{"compound": "anatase-type TiO2", "system": "(001) epitaxial film at a biaxial misfit strain of +2%, I41/amd phase", "method": "DFT-PBEsol", "remark": "not checked against measurements", "lowest zone-center optical phonon (24-atom cell, no LO-TO splitting) [cm-1]": 41, "highest zone-center optical phonon (24-atom cell, no LO-TO splitting) [cm-1]": 768}
{"compound": "perovskite SrTiO3 with 4 Ca for Sr in 8 formula units", "system": "one quasi-random cell, (110) film at -2% biaxial strain, space group Pm", "method": "DFT-PBEsol", "remark": "not checked against measurements; for one orientation of the dopants", "lowest zone-center optical phonon (40-atom cell, no LO-TO splitting) [cm-1]": 58, "highest zone-center optical phonon (40-atom cell, no LO-TO splitting) [cm-1]": 838}
{"compound": "SrTiO3 perovskite", "system": "(001)-oriented film under 0% biaxial strain, space group Cc", "method": "DFT-PBEsol", "remark": "not checked against measurements; its symmetry isn't settled", "lowest zone-center optical phonon (20-atom cell, no LO-TO splitting) [cm-1]": 26, "highest zone-center optical phonon (20-atom cell, no LO-TO splitting) [cm-1]": 822}
{"compound": "rutile TiO2 with 1 Ga for Ti and 1 P for Ti in 8 formula units", "system": "lowest arrangement found, stress-free, space group P1", "method": "DFT-PBEsol", "remark": "not checked against measurements; functionals give different space groups", "lowest zone-center optical phonon (24-atom cell, no LO-TO splitting) [cm-1]": 56, "highest zone-center optical phonon (24-atom cell, no LO-TO splitting) [cm-1]": 883}
{"compound": "perovskite (SrHfO3)_8 cell with 1 O missing and Y occupying 2 of the Hf positions", "system": "lowest-energy ordering sampled, stress-free Pm structure", "method": "DFT-PBEsol", "remark": "not checked against measurements", "lowest zone-center optical phonon (39-atom cell, no LO-TO splitting) [cm-1]": 32, "highest zone-center optical phonon (39-atom cell, no LO-TO splitting) [cm-1]": 790}
{"compound": "anatase TiO2 with 1 Al for Ti and 1 V for Ti in 8 formula units", "system": "lowest arrangement found, stress-free, space group P2", "method": "DFT-PBEsol", "remark": "not checked against measurements", "lowest zone-center optical phonon (24-atom cell, no LO-TO splitting) [cm-1]": 39, "highest zone-center optical phonon (24-atom cell, no LO-TO splitting) [cm-1]": 823}
{"compound": "Sn-substituted perovskite CaTiO3 (7 Sn on Ti sites per 8 formula units)", "system": "one quasirandom arrangement, vanishing stress tensor, sp. gr. P-1", "method": "DFT-PBEsol", "remark": "not checked against measurements", "lowest zone-center optical phonon (40-atom cell, no LO-TO splitting) [cm-1]": 84, "highest zone-center optical phonon (40-atom cell, no LO-TO splitting) [cm-1]": 707}
{"compound": "rutile TiO2 codoped with 1 Ca_Ti and 2 Ta_Ti per 8 f.u.", "system": "lowest-energy configuration found, relaxed to zero stress, space group Cm", "method": "DFT-PBEsol", "remark": "not checked against measurements", "lowest zone-center optical phonon (24-atom cell, no LO-TO splitting) [cm-1]": 55, "highest zone-center optical phonon (24-atom cell, no LO-TO splitting) [cm-1]": 853}
{"compound": "anatase TiO2 with 1 Ga for Ti and 1 Ta for Ti in 16 formula units", "system": "lowest arrangement found, stress-free, space group Pmm2", "method": "DFT-PBEsol", "remark": "not checked against measurements", "lowest zone-center optical phonon (48-atom cell, no LO-TO splitting) [cm-1]": 65, "highest zone-center optical phonon (48-atom cell, no LO-TO splitting) [cm-1]": 856}
{"compound": "Al-doped rutile TiO2 with 2 Al replacing Ti and 1 O vacancy per 16 formula units", "system": "most energetically favorable configuration examined, (001) film with -2% biaxial misfit strain, symmetry Cm", "method": "DFT-PBEsol", "remark": "not checked against measurements; the rutile cell can't hold a distortion that may lower it", "lowest zone-center optical phonon (47-atom cell, no LO-TO splitting) [cm-1]": 25, "highest zone-center optical phonon (47-atom cell, no LO-TO splitting) [cm-1]": 900}
{"compound": "Sn-substituted rutile TiO2 (1 Sn_Ti per 8-f.u. cell)", "system": "(101)-oriented film, in-plane lattice parameters fixed to those of SnO2, space group P1", "method": "DFT-PBEsol", "remark": "not checked against measurements; for one orientation of the dopants", "lowest zone-center optical phonon (24-atom cell, no LO-TO splitting) [cm-1]": 79, "highest zone-center optical phonon (24-atom cell, no LO-TO splitting) [cm-1]": 760}
{"compound": "Si-alloyed anatase TiO2 with 1 Si on the Ti sublattice per 8 formula units", "system": "(001) epitaxial film at a biaxial misfit strain of 0%, P-42m phase", "method": "DFT-PBEsol", "remark": "not checked against measurements", "lowest zone-center optical phonon (24-atom cell, no LO-TO splitting) [cm-1]": 70, "highest zone-center optical phonon (24-atom cell, no LO-TO splitting) [cm-1]": 827}
{"compound": "rutile TiO2 codoped with 1 Gd_Ti and 1 Ta_Ti per 8 f.u.", "system": "lowest-energy configuration found, relaxed to zero stress, space group Cm", "method": "DFT-PBEsol", "remark": "not checked against measurements; its symmetry isn't settled; a negative frequency is imaginary", "lowest zone-center optical phonon (24-atom cell, no LO-TO splitting) [cm-1]": -11, "highest zone-center optical phonon (24-atom cell, no LO-TO splitting) [cm-1]": 834}
{"compound": "rutile TiO2 with 4 Ga_Ti and 2 V_O per 8-f.u. cell", "system": "lowest-energy configuration found, zero stress, space group P1", "method": "DFT-PBEsol", "remark": "not checked against measurements; the rutile cell is probably only metastable", "lowest zone-center optical phonon (22-atom cell, no LO-TO splitting) [cm-1]": 97, "highest zone-center optical phonon (22-atom cell, no LO-TO splitting) [cm-1]": 833}
{"compound": "rutile-phase TiO2 doped substitutionally with 2 Sc in place of Ti and interstitially with 2 Li per 8 formula units", "system": "lowest-energy configuration found, zero stress, space group C2", "method": "DFT-PBEsol", "remark": "not checked against measurements", "lowest zone-center optical phonon (26-atom cell, no LO-TO splitting) [cm-1]": 78, "highest zone-center optical phonon (26-atom cell, no LO-TO splitting) [cm-1]": 798}
{"compound": "Sn-alloyed anatase TiO2 with 1 Sn on the Ti sublattice per 8 formula units", "system": "P2 phase, (001) film, biaxial strain of +2%", "method": "DFT-PBEsol", "remark": "not checked against measurements", "lowest zone-center optical phonon (24-atom cell, no LO-TO splitting) [cm-1]": 40, "highest zone-center optical phonon (24-atom cell, no LO-TO splitting) [cm-1]": 768}
{"compound": "RP Sr2TiO4", "system": "(001) epitaxial film at a biaxial misfit strain of 0%, I4/mmm phase", "method": "DFT-PBEsol", "remark": "not checked against measurements", "lowest zone-center optical phonon (28-atom cell, no LO-TO splitting) [cm-1]": 69, "highest zone-center optical phonon (28-atom cell, no LO-TO splitting) [cm-1]": 814}
{"compound": "perovskite SrTiO3 with 1 Sr replaced by La and 1 Ti by Al in a supercell of 4 formula units", "system": "coherent epitaxial (111) film on SrRuO3, most stable of the arrangements tested, P1 structure", "method": "DFT-PBEsol", "remark": "not checked against measurements; for one orientation of the dopants", "lowest zone-center optical phonon (20-atom cell, no LO-TO splitting) [cm-1]": 56, "highest zone-center optical phonon (20-atom cell, no LO-TO splitting) [cm-1]": 796}
{"compound": "Zr-substituted rutile TiO2 (1 Zr_Ti per 8-f.u. cell)", "system": "pseudomorphic (101) layer on RuO2, P-1 symmetry", "method": "DFT-PBEsol", "remark": "not checked against measurements; for one orientation of the dopants", "lowest zone-center optical phonon (24-atom cell, no LO-TO splitting) [cm-1]": 24, "highest zone-center optical phonon (24-atom cell, no LO-TO splitting) [cm-1]": 833}
{"compound": "perovskite-type BaTiO3 co-doped on the Ti sublattice with 1 Sc and 1 Ta per 8 formula units", "system": "lowest-energy configuration found, relaxed to zero stress, space group Cm", "method": "DFT-PBEsol", "remark": "not checked against measurements", "lowest zone-center optical phonon (40-atom cell, no LO-TO splitting) [cm-1]": 93, "highest zone-center optical phonon (40-atom cell, no LO-TO splitting) [cm-1]": 812}
{"compound": "RP Sr2TiO4", "system": "pseudomorphic (001) layer on SrRuO3, I4/mmm symmetry", "method": "DFT-PBEsol", "remark": "not checked against measurements", "lowest zone-center optical phonon (28-atom cell, no LO-TO splitting) [cm-1]": 62, "highest zone-center optical phonon (28-atom cell, no LO-TO splitting) [cm-1]": 792}
{"compound": "rutile TiO2 with 3 Hf for Ti in 8 formula units", "system": "one quasi-random cell, stress-free, space group Imm2", "method": "DFT-PBEsol", "remark": "not checked against measurements", "lowest zone-center optical phonon (24-atom cell, no LO-TO splitting) [cm-1]": 38, "highest zone-center optical phonon (24-atom cell, no LO-TO splitting) [cm-1]": 809}
{"compound": "anatase TiO2 with 2 Ce for Ti in 8 formula units", "system": "one quasi-random cell, stress-free, space group P-1", "method": "DFT-PBEsol", "remark": "not checked against measurements; the anatase cell is partly reconstructed", "lowest zone-center optical phonon (24-atom cell, no LO-TO splitting) [cm-1]": 45, "highest zone-center optical phonon (24-atom cell, no LO-TO splitting) [cm-1]": 804}
{"compound": "perovskite SrTiO3 with 1 La for Sr and 1 Al for Ti in 4 formula units", "system": "lowest arrangement found, (111) film at +2% biaxial strain, space group P1", "method": "DFT-PBEsol", "remark": "not checked against measurements; for one orientation of the dopants", "lowest zone-center optical phonon (20-atom cell, no LO-TO splitting) [cm-1]": 63, "highest zone-center optical phonon (20-atom cell, no LO-TO splitting) [cm-1]": 782}